| compound | space group | method | result |
|---|---|---|---|
| V2Fe4BeZn | R-3m | DFT-PBEsol | computed band gap E_g 0.00 eV |
| monoclinic Cd3TeO6 | - | an optimally tuned hybrid with spin-orbit coupling | computed band gap E_g 2.89 eV |
| orthorhombic K2Ag2GeS4 | Fddd | DFT-PBE | calculated density 3.49 g/cm3; E_hull (compound itself excluded from the hull) -16 meV/atom; cohesive energy per atom 3.21 eV/atom |
| rhombohedral Re3S2Br5 | R3 | DFT-PBE | computed minimum vertical gap between the valence and conduction bands 1.84 eV |
| BiSbIBr | C2/m | r²SCAN+rVV10 | computed band gap E_g 0.78 eV |
| orthorhombic Na2TlGdO4 | Fmmm | DFT-r2SCAN | calculated density 7.11 g/cm3; E_hull (compound itself excluded from the hull) 28 meV/atom; cohesive energy per atom 4.51 eV/atom |
| rhombohedral NiMnCr2O6 | R3 | DFT-PBE | cell volume per atom 9.7 Å3/atom |
| tetragonal Ba4Sb2O | I4mm | r²SCAN+rVV10 | calculated density 5.33 g/cm3; E_hull (compound itself excluded from the hull) -66 meV/atom; cohesive energy per atom 4.29 eV/atom |